{"compound": "Ag3NbSe4", "space_group": "P-43m, #215", "method": "r²SCAN+rVV10", "vibrational Helmholtz free energy at 50 K [meV atom⁻¹]": 24, "vibrational Helmholtz free energy at 100 K [meV atom⁻¹]": 17, "vibrational Helmholtz free energy at 200 K [meV atom⁻¹]": -9, "vibrational Helmholtz free energy at 298 K [meV atom⁻¹]": -47, "vibrational Helmholtz free energy at 600 K [meV atom⁻¹]": -205, "vibrational Helmholtz free energy at 1000 K [meV atom⁻¹]": -475}
{"compound": "Cu2MgSiTe4", "space_group": "I-42m, #121", "method": "r²SCAN+rVV10", "vibrational Helmholtz free energy at 50 K [meV atom⁻¹]": 28, "vibrational Helmholtz free energy at 100 K [meV atom⁻¹]": 22, "vibrational Helmholtz free energy at 200 K [meV atom⁻¹]": -1, "vibrational Helmholtz free energy at 298 K [meV atom⁻¹]": -36, "vibrational Helmholtz free energy at 600 K [meV atom⁻¹]": -184, "vibrational Helmholtz free energy at 1000 K [meV atom⁻¹]": -440}
{"compound": "AlGeTe", "space_group": "R-3m", "method": "r²SCAN+rVV10", "vibrational Helmholtz free energy at 50 K [meV atom⁻¹]": 34, "vibrational Helmholtz free energy at 100 K [meV atom⁻¹]": 30, "vibrational Helmholtz free energy at 200 K [meV atom⁻¹]": 9, "vibrational Helmholtz free energy at 298 K [meV atom⁻¹]": -21, "vibrational Helmholtz free energy at 600 K [meV atom⁻¹]": -156, "vibrational Helmholtz free energy at 1000 K [meV atom⁻¹]": -394}
{"compound": "SrCo2(AsO4)2", "space_group": "P-1, #2", "method": "r²SCAN+U", "vibrational Helmholtz free energy at 50 K [meV atom⁻¹]": 69, "vibrational Helmholtz free energy at 100 K [meV atom⁻¹]": 67, "vibrational Helmholtz free energy at 200 K [meV atom⁻¹]": 56, "vibrational Helmholtz free energy at 298 K [meV atom⁻¹]": 38, "vibrational Helmholtz free energy at 600 K [meV atom⁻¹]": -52, "vibrational Helmholtz free energy at 1000 K [meV atom⁻¹]": -227}
{"compound": "Co3MnSe4", "space_group": "P-43m, #215", "method": "DFT (r2SCAN)", "vibrational Helmholtz free energy at 50 K [meV atom⁻¹]": 30, "vibrational Helmholtz free energy at 100 K [meV atom⁻¹]": 26, "vibrational Helmholtz free energy at 200 K [meV atom⁻¹]": 6, "vibrational Helmholtz free energy at 298 K [meV atom⁻¹]": -25, "vibrational Helmholtz free energy at 600 K [meV atom⁻¹]": -162, "vibrational Helmholtz free energy at 1000 K [meV atom⁻¹]": -403}
{"compound": "Gd2IrO6", "space_group": "P212121", "method": "DFT (r2SCAN)", "vibrational Helmholtz free energy at 50 K [meV atom⁻¹]": 62, "vibrational Helmholtz free energy at 100 K [meV atom⁻¹]": 60, "vibrational Helmholtz free energy at 200 K [meV atom⁻¹]": 49, "vibrational Helmholtz free energy at 298 K [meV atom⁻¹]": 30, "vibrational Helmholtz free energy at 600 K [meV atom⁻¹]": -64, "vibrational Helmholtz free energy at 1000 K [meV atom⁻¹]": -244}
{"compound": "RbInP2O7", "space_group": "P2_1/c, #14", "method": "DFT (r2SCAN)", "vibrational Helmholtz free energy at 50 K [meV atom⁻¹]": 86, "vibrational Helmholtz free energy at 100 K [meV atom⁻¹]": 84, "vibrational Helmholtz free energy at 200 K [meV atom⁻¹]": 73, "vibrational Helmholtz free energy at 298 K [meV atom⁻¹]": 56, "vibrational Helmholtz free energy at 600 K [meV atom⁻¹]": -30, "vibrational Helmholtz free energy at 1000 K [meV atom⁻¹]": -194}
{"compound": "YbCoGe2", "space_group": "Cmcm, #63", "method": "DFT (r2SCAN)", "vibrational Helmholtz free energy at 50 K [meV atom⁻¹]": 28, "vibrational Helmholtz free energy at 100 K [meV atom⁻¹]": 23, "vibrational Helmholtz free energy at 200 K [meV atom⁻¹]": 0.0, "vibrational Helmholtz free energy at 298 K [meV atom⁻¹]": -33, "vibrational Helmholtz free energy at 600 K [meV atom⁻¹]": -178, "vibrational Helmholtz free energy at 1000 K [meV atom⁻¹]": -430}
{"compound": "Ba2AgSb", "space_group": "Fm-3m", "method": "r²SCAN+rVV10", "vibrational Helmholtz free energy at 50 K [meV atom⁻¹]": 11, "vibrational Helmholtz free energy at 100 K [meV atom⁻¹]": 0.0, "vibrational Helmholtz free energy at 200 K [meV atom⁻¹]": -38, "vibrational Helmholtz free energy at 298 K [meV atom⁻¹]": -88, "vibrational Helmholtz free energy at 600 K [meV atom⁻¹]": -287, "vibrational Helmholtz free energy at 1000 K [meV atom⁻¹]": -611}
{"compound": "Ti5Sn3", "space_group": "P6_3/mcm, #193", "method": "DFT (r2SCAN)", "vibrational Helmholtz free energy at 50 K [meV atom⁻¹]": 34, "vibrational Helmholtz free energy at 100 K [meV atom⁻¹]": 30, "vibrational Helmholtz free energy at 200 K [meV atom⁻¹]": 13, "vibrational Helmholtz free energy at 298 K [meV atom⁻¹]": -14, "vibrational Helmholtz free energy at 600 K [meV atom⁻¹]": -142, "vibrational Helmholtz free energy at 1000 K [meV atom⁻¹]": -370}
{"compound": "Zn(OH)F", "space_group": "Pnma, #62", "method": "DFT (r2SCAN)", "vibrational Helmholtz free energy at 50 K [meV atom⁻¹]": 119, "vibrational Helmholtz free energy at 100 K [meV atom⁻¹]": 117, "vibrational Helmholtz free energy at 200 K [meV atom⁻¹]": 108, "vibrational Helmholtz free energy at 298 K [meV atom⁻¹]": 93, "vibrational Helmholtz free energy at 600 K [meV atom⁻¹]": 11, "vibrational Helmholtz free energy at 1000 K [meV atom⁻¹]": -147}
{"compound": "AuPS2", "space_group": "Pm, #6", "method": "r²SCAN+rVV10", "vibrational Helmholtz free energy at 50 K [meV atom⁻¹]": 44, "vibrational Helmholtz free energy at 100 K [meV atom⁻¹]": 39, "vibrational Helmholtz free energy at 200 K [meV atom⁻¹]": 21, "vibrational Helmholtz free energy at 298 K [meV atom⁻¹]": -7, "vibrational Helmholtz free energy at 600 K [meV atom⁻¹]": -132, "vibrational Helmholtz free energy at 1000 K [meV atom⁻¹]": -355}
{"compound": "Mg2SnSiP4", "space_group": "I-4, #82", "method": "DFT (r2SCAN)", "vibrational Helmholtz free energy at 50 K [meV atom⁻¹]": 49, "vibrational Helmholtz free energy at 100 K [meV atom⁻¹]": 46, "vibrational Helmholtz free energy at 200 K [meV atom⁻¹]": 34, "vibrational Helmholtz free energy at 298 K [meV atom⁻¹]": 13, "vibrational Helmholtz free energy at 600 K [meV atom⁻¹]": -92, "vibrational Helmholtz free energy at 1000 K [meV atom⁻¹]": -289}
{"compound": "Zr2Zn", "space_group": "I4/mmm, #139", "method": "DFT (r2SCAN)", "vibrational Helmholtz free energy at 50 K [meV atom⁻¹]": 25, "vibrational Helmholtz free energy at 100 K [meV atom⁻¹]": 20, "vibrational Helmholtz free energy at 200 K [meV atom⁻¹]": -3, "vibrational Helmholtz free energy at 298 K [meV atom⁻¹]": -37, "vibrational Helmholtz free energy at 600 K [meV atom⁻¹]": -185, "vibrational Helmholtz free energy at 1000 K [meV atom⁻¹]": -441}
{"compound": "CaFeGaO4", "space_group": "Cmcm, #63", "method": "r²SCAN+U", "vibrational Helmholtz free energy at 50 K [meV atom⁻¹]": 66, "vibrational Helmholtz free energy at 100 K [meV atom⁻¹]": 64, "vibrational Helmholtz free energy at 200 K [meV atom⁻¹]": 56, "vibrational Helmholtz free energy at 298 K [meV atom⁻¹]": 39, "vibrational Helmholtz free energy at 600 K [meV atom⁻¹]": -46, "vibrational Helmholtz free energy at 1000 K [meV atom⁻¹]": -216}
{"compound": "PtAsS4", "space_group": "C2/m, #12", "method": "r²SCAN+rVV10", "vibrational Helmholtz free energy at 50 K [meV atom⁻¹]": 41, "vibrational Helmholtz free energy at 100 K [meV atom⁻¹]": 38, "vibrational Helmholtz free energy at 200 K [meV atom⁻¹]": 24, "vibrational Helmholtz free energy at 298 K [meV atom⁻¹]": 1, "vibrational Helmholtz free energy at 600 K [meV atom⁻¹]": -114, "vibrational Helmholtz free energy at 1000 K [meV atom⁻¹]": -324}
{"compound": "RbHoS2", "space_group": "R-3m", "method": "r²SCAN+rVV10", "vibrational Helmholtz free energy at 50 K [meV atom⁻¹]": 29, "vibrational Helmholtz free energy at 100 K [meV atom⁻¹]": 25, "vibrational Helmholtz free energy at 200 K [meV atom⁻¹]": 4, "vibrational Helmholtz free energy at 298 K [meV atom⁻¹]": -28, "vibrational Helmholtz free energy at 600 K [meV atom⁻¹]": -169, "vibrational Helmholtz free energy at 1000 K [meV atom⁻¹]": -414}
{"compound": "Ba2Y2O5", "space_group": "C2/m, #12", "method": "DFT (r2SCAN)", "vibrational Helmholtz free energy at 50 K [meV atom⁻¹]": 47, "vibrational Helmholtz free energy at 100 K [meV atom⁻¹]": 44, "vibrational Helmholtz free energy at 200 K [meV atom⁻¹]": 31, "vibrational Helmholtz free energy at 298 K [meV atom⁻¹]": 9, "vibrational Helmholtz free energy at 600 K [meV atom⁻¹]": -100, "vibrational Helmholtz free energy at 1000 K [meV atom⁻¹]": -303}
{"compound": "Ba2CaBi2", "space_group": "Cmc21", "method": "r²SCAN+rVV10", "vibrational Helmholtz free energy at 50 K [meV atom⁻¹]": 14, "vibrational Helmholtz free energy at 100 K [meV atom⁻¹]": 4, "vibrational Helmholtz free energy at 200 K [meV atom⁻¹]": -31, "vibrational Helmholtz free energy at 298 K [meV atom⁻¹]": -77, "vibrational Helmholtz free energy at 600 K [meV atom⁻¹]": -266, "vibrational Helmholtz free energy at 1000 K [meV atom⁻¹]": -575}
{"compound": "CoPtF6", "space_group": "P-31c, #163", "method": "r²SCAN+U", "vibrational Helmholtz free energy at 50 K [meV atom⁻¹]": 57, "vibrational Helmholtz free energy at 100 K [meV atom⁻¹]": 55, "vibrational Helmholtz free energy at 200 K [meV atom⁻¹]": 43, "vibrational Helmholtz free energy at 298 K [meV atom⁻¹]": 24, "vibrational Helmholtz free energy at 600 K [meV atom⁻¹]": -74, "vibrational Helmholtz free energy at 1000 K [meV atom⁻¹]": -260}
{"compound": "Cu2MgIn2S5", "space_group": "Cm, #8", "method": "DFT (r2SCAN)", "vibrational Helmholtz free energy at 50 K [meV atom⁻¹]": 37, "vibrational Helmholtz free energy at 100 K [meV atom⁻¹]": 33, "vibrational Helmholtz free energy at 200 K [meV atom⁻¹]": 14, "vibrational Helmholtz free energy at 298 K [meV atom⁻¹]": -14, "vibrational Helmholtz free energy at 600 K [meV atom⁻¹]": -142, "vibrational Helmholtz free energy at 1000 K [meV atom⁻¹]": -371}
{"compound": "CoV3O8", "space_group": "P1, #1", "method": "r²SCAN+U", "vibrational Helmholtz free energy at 50 K [meV atom⁻¹]": 73, "vibrational Helmholtz free energy at 100 K [meV atom⁻¹]": 72, "vibrational Helmholtz free energy at 200 K [meV atom⁻¹]": 65, "vibrational Helmholtz free energy at 298 K [meV atom⁻¹]": 51, "vibrational Helmholtz free energy at 600 K [meV atom⁻¹]": -28, "vibrational Helmholtz free energy at 1000 K [meV atom⁻¹]": -187}
{"compound": "KHo2CuSe4", "space_group": "Cmcm, #63", "method": "r²SCAN+rVV10", "vibrational Helmholtz free energy at 50 K [meV atom⁻¹]": 23, "vibrational Helmholtz free energy at 100 K [meV atom⁻¹]": 17, "vibrational Helmholtz free energy at 200 K [meV atom⁻¹]": -7, "vibrational Helmholtz free energy at 298 K [meV atom⁻¹]": -43, "vibrational Helmholtz free energy at 600 K [meV atom⁻¹]": -196, "vibrational Helmholtz free energy at 1000 K [meV atom⁻¹]": -460}
{"compound": "TaFeGe", "space_group": "Pnma, #62", "method": "DFT (r2SCAN)", "vibrational Helmholtz free energy at 50 K [meV atom⁻¹]": 34, "vibrational Helmholtz free energy at 100 K [meV atom⁻¹]": 31, "vibrational Helmholtz free energy at 200 K [meV atom⁻¹]": 14, "vibrational Helmholtz free energy at 298 K [meV atom⁻¹]": -13, "vibrational Helmholtz free energy at 600 K [meV atom⁻¹]": -140, "vibrational Helmholtz free energy at 1000 K [meV atom⁻¹]": -367}